When the Fe-Co-Ga compound FeCo₃Ga₄ [No. 123] is calculated with AM05, the density of states within about 0.4 eV of the Fermi energy is 0.692 states/eV per atom, the spin polarisation in the vicinity of the Fermi level is -9.51 % and the largest atomic spin magnetic moment is 0.237 μ_B.

When a neutral Ge vacancy in Ti3TaGe2Si6 [C222] (24-atom cell) is calculated with hybrid DFT (HSE06), the density of states within about 0.4 eV of the Fermi energy is 0.320 states/eV per atom.

We ran BEEF-vdW on a neutral Ti-on-Ga antisite (site 3 of 4) in Sc2TiGa9 [P4/mmm] (24-atom cell) and found that its density of states within about 0.4 eV of the Fermi energy is 0.511 states/eV per atom.

We ran r2SCAN+SOC on the neutral Cu vacancy (V_Cu) in Zr-Ni-Cu compound Zr₄NiCu [No. 124] (supercell size: 24 atoms) and found that its density of states within about 0.4 eV of the Fermi energy is 1.108 states/eV per atom.

We ran optPBE-vdW on the neutral Ti vacancy (V_Ti) in hafnium zirconium titanium nitride HfZr₂TiN₄ [No. 12] (supercell size: 32 atoms) and found that its density of states within about 0.4 eV of the Fermi energy is 0.319 states/eV per atom.

We ran DFT (r2SCAN) on Al-site Si (Si_Al) (8-fold site) in Hf-Ni-Al compound HfNi₄Al₃ [No. 166] (1/12 substitution) and found that its density of states within about 0.4 eV of the Fermi energy is 0.521 states/eV per atom.

We ran HSE12 on the neutral Zr vacancy (V_Zr) in Mg-Zr-Pt compound MgZr₂Pt₂ [No. 127] (supercell size: 30 atoms) and found that its density of states within about 0.4 eV of the Fermi energy is 0.530 states/eV per atom.

We ran DFT (r2SCAN) on the neutral In vacancy (V_In) in lanthanum indium oxide La₃InO₃ [No. 12] (supercell size: 28 atoms) (remark: doubtful) and found that its density of states within about 0.4 eV of the Fermi energy is 0.253 states/eV per atom.

When the Ba-Pd-Bi compound BaPd₄Bi₂ [No. 136] is calculated with DFT (PBEsol), the density of states within about 0.4 eV of the Fermi energy is 0.562 states/eV per atom.

We ran DFT (PBEsol) on Ni-site Pd (Pd_Ni) in Hf-Ti-Ni compound Hf₂TiNi₂ [No. 12] (1/14 substitution) and found that its density of states within about 0.4 eV of the Fermi energy is 1.044 states/eV per atom.

When Te-site Se (Se_Te) (next to 3 Cu and 1 Sn) in copper tin telluride Cu₂SnTe₃ [No. 8] (1/15 substitution) is calculated with DFT (PBEsol), the density of states within about 0.4 eV of the Fermi energy is 0.239 states/eV per atom.

We ran hybrid DFT (HSE06) on a neutral W-on-Al antisite (site 2 of 5) in WMoAl10 [P312] (36-atom cell) and found that its density of states within about 0.4 eV of the Fermi energy is 0.232 states/eV per atom.

We ran DFT (r2SCAN) on the Fe-Co-Ga compound FeCo₄Ga₃ [No. 166] and found that its density of states within about 0.4 eV of the Fermi energy is 0.541 states/eV per atom, its spin polarisation in the vicinity of the Fermi level is -11.31 % and its largest atomic spin magnetic moment is 3.013 μ_B.

When a neutral Si-on-B antisite in YFe2BSi [I4mm] (25-atom cell) is calculated with HSE12s, the density of states within about 0.4 eV of the Fermi energy is 0.305 states/eV per atom, the spin polarisation in the vicinity of the Fermi level is -21.54 %, the cell spin magnetic moment is 29.81 μ_B and the largest atomic spin magnetic moment is 3.246 μ_B.

When SnGe₈C [No. 8] is calculated with BEEF-vdW, the density of states within about 0.4 eV of the Fermi energy is 0.119 states/eV per atom.

When the Co-Pt-Cu compound CoPt₂Cu₄ [No. 71] is calculated with DFT (r2SCAN), the density of states within about 0.4 eV of the Fermi energy is 0.485 states/eV per atom, the spin polarisation in the vicinity of the Fermi level is -28.04 % and the largest atomic spin magnetic moment is 2.071 μ_B.

We ran DFT (r2SCAN) on Al-site Ge (Ge_Al) (site 4 of 7) in Ru-Pt-Ag-Al compound Ru₂Pt₅AgAl₇ [No. 8] (1/21 substitution) (remark: doubtful: the cells may differ in a second way, such as a distortion that only some of them made, so their differences needn't come from the stated change) and found that its density of states within about 0.4 eV of the Fermi energy is 0.568 states/eV per atom.

When Ba-site Hf (Hf_Ba) (site 2 of 3) in barium lanthanum titanium oxide Ba₃LaTi₄O₁₂ [No. 123] (1/6 substitution) is calculated with DFT (r2SCAN), the density of states within about 0.4 eV of the Fermi energy is 0.338 states/eV per atom.

We ran r2SCAN+rVV10 on the neutral Zr vacancy (V_Zr) in Zr-Cu-Al compound ZrCuAl [No. 157] (supercell size: 27 atoms) and found that its density of states within about 0.4 eV of the Fermi energy is 0.539 states/eV per atom.

We ran DFT (r2SCAN) on the strontium hafnium bismuth oxide Sr₂HfBiO₆ [No. 14] (remark: doubtful: a missing or small moment may come from starting with too little spin, or none) and found that its density of states within about 0.4 eV of the Fermi energy is 0.212 states/eV per atom.

When Sn-site Ga (Ga_Sn) in Ag-Sn compound AgSn₂ [No. 139] (1/18 substitution) is calculated with AM05, the density of states within about 0.4 eV of the Fermi energy is 0.388 states/eV per atom.

We ran DFT (PBEsol) on a neutral Cr-on-Hf antisite (Cr_Hf) in Hf-W-Cr compound Hf₂WCr₃ [No. 166] (supercell size: 24 atoms) and found that its density of states within about 0.4 eV of the Fermi energy is 0.754 states/eV per atom, its spin polarisation in the vicinity of the Fermi level is 8.56 %, its cell spin magnetic moment is 0.312 μ_B and its largest atomic spin magnetic moment is 1.208 μ_B.

When a neutral Zn-on-Mg antisite (Zn_Mg) (4-fold site) in Mg-Zn-Al compound Mg₅Zn₄Al₄ [No. 2] (supercell size: 26 atoms) is calculated with DFT-LDA, the density of states within about 0.4 eV of the Fermi energy is 0.392 states/eV per atom.

When the neutral Cu vacancy (V_Cu) (10-fold site) in calcium copper antimonide CaCu₆Sb₄ [No. 143] (supercell size: 33 atoms) is calculated with DFT (PBEsol), the density of states within about 0.4 eV of the Fermi energy is 0.369 states/eV per atom.